barium tantalum sulfide (BaTaS$_{3}$) in P6$_{3}$/mmc
functional: PBEsol
density: 6.134 g/cm³
mean distance to the nearest neighbour: 2.655 Å
lattice constant a: 6.779 Å
lattice constant c: 5.638 Å
mean distance from the Ta site to its 6 nearest neighbours: 2.471 Å
observed: density = 5.8 g/cm³ (hexagonal, BaVS3 type), a = 6.826, c = 5.776 Å (2H-BaNiO3 type)

TiCrCN in P4/mmm
functional: MACE-MPA-0 (machine-learned potential)
remark: not the ground state
formation energy: -0.70 eV per atom

CuAu-ordered AlGaN$_{2}$, -2% biaxial strain in the (001) plane
functional: HSE06@PBE
calculated band gap: 4.28 eV

anatase-type SnO2 in I41/amd, +3% uniaxial strain along [001]
functional: PET-OMat-S (machine-learned potential)
energy relative to the unstrained cell: 4.491 meV/atom
uniaxial stress, positive in tension: 3.342 GPa

platinum nickel silicide (PtNiSi) in I$\bar{4}$m2
functional: LDA
remark: doubtful: it includes the strain energy of another functional's geometry
formation energy: -0.58 eV per atom

intermetallic Pt$_{3}$Zn$_{3}$Sn$_{2}$ in Pmm2, -2.4% uniaxial strain along [100]
functional: PBEsol
density of states within about 0.2 eV of the Fermi level: 0.316 states/eV per atom
energy relative to the unstrained cell: 1.781 meV/atom
uniaxial stress, positive in tension: -1.613 GPa

Ge$_{2}$Si$_{5}$C in Pmm2, +3.6% shear strain between [010] and [001]
functional: GFN1-xTB (tight binding)
density of states within about 0.2 eV of the Fermi level: 0.038 states/eV per atom
energy relative to the unstrained cell: 4.678 meV/atom
shear stress: 2.098 GPa

2H-niobium disulfide in P6$_{3}$/mmc, at 6 GPa
functional: GFN1-xTB (tight binding)
lowest optical phonon at the zone centre (negative if imaginary): -44.51 cm⁻¹

AuCu I, at 6 GPa
functional: PBE
change in volume: -3.786 %

Cd$_{3}$CSe in Pmmm
functional: LDA
density of states within about 0.2 eV of the Fermi level: 0.141 states/eV per atom

manganese zirconium oxide (MnZrO$_{3}$) in R$\bar{3}$
functional: PBEsol
volume: 12.0 Å³ per atom

GeSiC$_{2}$ in P$\bar{6}$m2, -0.5% uniaxial strain along [0001]
functional: vdW-DF-cx
volume: 15.0 Å³ per atom